First-principles data

HSE predicts that sodium metagallate [#166] has a calculated lowest direct bandgap of 5.24 eV.
r²SCAN predicts that ZnCs2O2 [#72] has a decomposition energy ΔEd (compound minus competing phases) of 33 meV/atom.
r2SCAN+rVV10 gives InYS2 [#166] a calculated energy band gap of 1.2 eV.
GGA-PBE gives a (101)-oriented surface of Cu4Cs3Se4 [#10] a surface energy of 0.1 J/m2.
r²SCAN predicts that a (100)-oriented surface of ordered Cs0.5Na0.5Pd2P2 [#38] (another cut) has a surface energy of 0.5 J/m2.
band alignment in G0W0 (on r2SCAN's bands) gives the (001) surface of TlAcOF2 [P4/nmm] an ionisation potential of the most stable crystal face from one-shot GW of 5.71 eV and an EA (G0W0) of 1.66 eV.
r2SCAN+rVV10 gives zinc-blende aluminum monophosphide [#216] a density of 2.35 g/cm3, a decomposition energy ΔEd (compound minus competing phases) of -561 meV/atom and a cohesive energy Ec of 4.37 eV per atom. As measured, it has a density of 2.42 g/cm³ (zincblende, 298 K) and a cohesive energy of 4.21 eV per atom (zincblende).
r2SCAN gives GaAs:Zn (N_Zn = 10^18 cm⁻³, T_growth = 800 °C, anion share = 0.15) a log10 hole carrier concentration (cm-3) of 17.94, a solid solubility as log10(atoms/cm³) of 20.10 and a supersaturation expressed as a chemical potential difference of -0.887 eV.
r2SCAN+rVV10 predicts that GaPt5P [#123] has an E_f of -0.5 eV per atom.
r²SCAN gives a (0001)-oriented surface of GaIn2Ni2 [#164] (no spin) a workfunction of 4.1 eV.
r2SCAN+rVV10 predicts that spinel CdY2Se4 has an E_f of -1.8 eV per atom.
r²SCAN predicts that H|Si5|Cl at −0.2% strain with 18×10¹² holes per cm² has a gate voltage Vg of -1.69 V and a capacitive equivalent oxide thickness (CET) of 1.81 nm.
r2SCAN (Freysoldt) predicts that Se-doped Al48N48 under +0.9% strain has a depth of the (+1/−1) charge-state transition level of -0.000320 eV and a Franck-Condon ionization energy of 0.586 eV.
r²SCAN gives sodium hexafluorogallate [#14] a net spin moment of 0.0 μB/atom.
GGA-PBE predicts that the (100) surface of PaAs [Fm-3m] has a workfunction of 3.2 eV.
LDA gives GaZn2Se3Br [#1] an E_f of -0.7 eV per atom.